Calculations on a surface C atom (bonded to 3 H, and to Xe of the adsorbate; 2.0 Å above the adsorbate-free surface's top heavy atom) beside reacted XeF2 (split into CH3FXe (with CH3 from the slab, with no bond to the surface) and F (on Si)) on α-cristobalite SiO2(101) surface with 4.9 Si-CH3 groups per nm² (at a coverage of 0.61/nm²) with PBEsol ΔSCF on r2SCAN+rVV10 geometries (remark: its lab check passed, but had no case like this; other products may be lower) yield a core-level C 1s binding energy (from the vacuum level of the adsorbate-free surface, calibrated to one measured line) of 290.42 eV.